compound; symmetry; system; theory; band gap by r2SCAN+U, with its own U and no V [eV]
AsKMn2S; Cmcm; element: Mn; r2SCAN+U (U by linear response); 2.34
CuF6NaNi; Pc; element: Cu; r2SCAN+U (U by linear response); 2.19